α-cristobalite SiO2(101) with 4.9 single silanols per nm², reaction O-Al(NMe2)2* + NH3 → O-Al(NH2)(NMe2)* + HNMe2 (co-reactant's ligand exchange; following O-H* + Al(NMe2)3 → O-Al(NMe2)2* + HNMe2; the grafted Al is bonded to one O and one OH of the surface), 1.63 nm² cell; HSE06-D3(BJ)//r2SCAN+rVV10 with a CCSD(T) cluster correction (remark: r2SCAN+rVV10 missed its lab check on barriers; a higher saddle may lie on the way; the saddle covers only a later part of the step; the saddle covers only part of the step); reverse barrier (from the adsorbed products): 0.30 eV
(2×1)-reconstructed Si0.5Ge0.5(100) surface with each dimer atom terminated by one hydrogen atom, etch step (*Ge)GeH3 + *Ge-H → *Ge + *Ge + GeH4(g) (GeH4 leaving, with a neighbour's H; once the site has reacted with 2 H2), 1.22 nm² cell; rev-vdW-DF2//r2SCAN+rVV10 (remark: r2SCAN+rVV10 missed its lab check on barriers; may include the relief of strain in an etched pit; one random arrangement of the alloy); reverse barrier (from the adsorbed products): 0.70 eV
Ge(100)-(2×1), with one F on each dimer atom, etch step (*Ge)GeF3 + HF(g) → *GeH + GeF4(g) (HF breaking the last Ge-Ge back bond; once the site has reacted with 2 F2), 1.28 nm² cell; HSE06-D3(BJ)//r2SCAN+rVV10 with a ωB97M-V cluster correction (remark: r2SCAN+rVV10 missed its lab check on barriers; may include the relief of strain in an etched pit; other bonds change too); reverse barrier (from the adsorbed products): 1.79 eV
hydroxylated monoclinic HfO2(-111), with 2.3 terminal OH and 2.3 bridging OH per nm², reaction O-H* + O-SiH3* → (O)2SiH2* + H2 (later ligand exchange; following O-H* + SiH3(NiPr2) → O-SiH3* + HNiPr2; the grafted Si is bonded to two O of the surface), 1.31 nm² cell; rev-vdW-DF2//r2SCAN+rVV10 (remark: r2SCAN+rVV10 missed its lab check on barriers; a higher saddle may lie on the way; the saddle covers only a later part of the step; the saddle covers only part of the step); reverse barrier (from the adsorbed products): 0.16 eV
Si(100)-2×1 surface with one NH2 and one H per dimer and all NH2 groups aligned on one side of the row, reaction N-H* + SiH2(NEt2)2 → N-SiH2(NEt2)* + HNEt2 (first ligand exchange), 1.18 nm² cell; HSE06-D3(BJ)//r2SCAN+rVV10 (remark: r2SCAN+rVV10 missed its lab check on barriers; a higher saddle may lie on the way; crowded by its periodic images; the by-product is still bonded); reverse barrier (from the adsorbed products): 0.44 eV
a Si dangling bond (backed by two Si and one O) near the interface of HfO2 on Si(001), 0.4 Å into the Si from interface 1, the upper (001) face of Si against HfO2, total charge 0, reaction: Si-H + H2O → Si-OH + H2; HSE06 (remark: one path at one site in one model; not checked against measurements); reverse barrier: 2.06 eV
O3≡Si• dangling bond near the SiO2/Si0.5Ge0.5(001) interface, with the Si0.5Ge0.5 pseudomorphically strained to Si, 3.6 Å into the amorphous SiO2 from interface 2, total charge 0, reaction: Si-Cl + H2O → Si-OH + HCl; RPBE (remark: one path at one site in one model; not checked against measurements); reverse barrier: 1.25 eV
O3≡Si• dangling bond near the SiO2/Si0.75Ge0.25(110) interface, with the Si0.75Ge0.25 pseudomorphically strained to Si, 4.3 Å into the amorphous SiO2 from interface 2, total charge 0, reaction: Si-H + HCl → Si-Cl + H2; r2SCAN (remark: one path at one site in one model; not checked against measurements); reverse barrier: 2.51 eV
O₂Si≡Si• centre near the SiO2/Si(111) interface, 1.4 Å into the amorphous SiO2 from interface 1, total charge 0, reaction: Si-H → bare Si + H in a nearby bond; HISS (remark: one path at one site in one model; the end is hardly a minimum; the products have a lower arrangement; the same calculation in HSE06 missed its lab check); reverse barrier: 0.07 eV; reaction energy (final less initial state): 3.65 eV
Si dangling bond with one O and two C back-bonds close to the interface between a SiO2 overlayer and 3C-SiC(001), 0.8 Å into the 3C-SiC from interface 1, total charge 0, reaction: Si• + H2 → Si-H + H; RPBE (remark: one path at one site in one model; the products have a lower arrangement; no saddle lies above both ends; the same calculation in HSE06 missed its lab check); reverse barrier: 0.00 eV
otherwise pristine GaP(110) surface, reaction H* + H* → H2(g) (recombinative desorption) at two bonded surface atoms (Ga-H and P-H), 1.25 nm² cell; rev-vdW-DF2//r2SCAN+rVV10 (remark: r2SCAN+rVV10 missed its lab check on barriers; a higher saddle may lie on the way; a state may be no true minimum); reverse barrier (from the adsorbed products): 1.32 eV
α-Al2O3(1-102) hydroxylated to 4.1 terminal OH and 4.1 bridging OH per nm², etch step *Al + *OH + HF(g) + HF(g) → *Al-F + HF(g) + H2O(g) (HF turning OH into H2O, with a second HF as the proton's relay), 1.22 nm² cell; rev-vdW-DF2//r2SCAN+rVV10 (remark: not checked against measurements; a higher saddle may lie on the way; a lower path may exist; the saddle covers only a later part of the step; the saddle covers only part of the step); reverse barrier (from the adsorbed products): 1.28 eV
Cl/NH-terminated β-Si3N4(0001) (6.0 Cl/nm², 6.0 NH/nm²), etch step (*N)2SiCl2 + HF(g) → (*N)SiCl2F + *NH (HF breaking the Si-N back bond; once the site has reacted with 1 HCl; the site also has a dative bond to *NH2), 1.50 nm² cell; HSE06-D3(BJ)//r2SCAN+rVV10 (remark: r2SCAN+rVV10 missed its lab check on barriers; a barrierless path may exist; includes the relief of any strain from the step before; other bonds change too); reverse barrier: 2.34 eV
GaN(0001) surface with 3/4 ML NH2 and 1/4 ML NH3 atop the surface Ga atoms, etch step *Ga + *NH2 + HI(g) → *Ga-I + NH3(g) (HI turning NH2 into NH3), 1.05 nm² cell; RPBE//r2SCAN+rVV10 (remark: not checked against measurements; a higher saddle may lie on the way; the polar slab has an unscreened field; the saddle covers only a later part of the step; the saddle covers only part of the step; the saddle may be that of another motion); reverse barrier (from the adsorbed products): 0.75 eV
N3≡Ga• dangling bond near the SiO2/GaN(1-100) interface, 0.7 Å into the GaN from interface 2, total charge 0, reaction: Ga• + H2O → Ga-OH + H; HSE06 (remark: one path at one site in one model; the end was held apart, and is no minimum; a doubtful saddle; no saddle lies above both ends; not checked against measurements); reverse barrier: 0.00 eV